Task: estimate the DFT (r2SCAN) result for Fe2S3 (#9).
Answer: V/N 21.5 Å3/atom

Q: What does DFT (r2SCAN) give for LiAl3P2S2 (F-43m)?
A: The cohesive energy is 4.09 eV atom⁻¹.

Q: What does PBE+U linear response, mean field give for BaLaMn2O6 (#225) (transition: Curie)?
A: The mean-field Curie temperature from linear-response theory is 641 K.

Q: What does hybrid DFT (HSE06) give for matlockite-type BiOCl?
A: The computed direct band gap is 4.10 eV.
As measured, it has a smallest direct gap of 3.5 eV (298 K, optical absorption).

Task: estimate the hybrid DFT (HSE06) result for Ba2SeCl2 (#164).
Answer: computed band gap 4.26 eV

Q: What does r²SCAN+rVV10 give for Ta5WTe4 (C2/m) (no spin)?
A: The ΔHf is -0.26 eV atom⁻¹.

Q: What does r²SCAN+rVV10 give for PtO2 (Cmmm) (no spin)?
A: The ΔHf is -0.47 eV atom⁻¹.
In the lab, PtO2 (phase not stated) shows a formation enthalpy of -0.46287 eV/atom (298 K).

Q: What does DFT (PBE) give for half-Heusler HfNiSn?
A: The theoretical density is 10.30 g cm⁻³, the E_hull (compound itself excluded from the hull) is -153 meV per atom and the cohesive energy is 5.40 eV atom⁻¹.
When it is measured, the density is 10.5 g/cm³ (AgAsMg type, powder, X-ray density).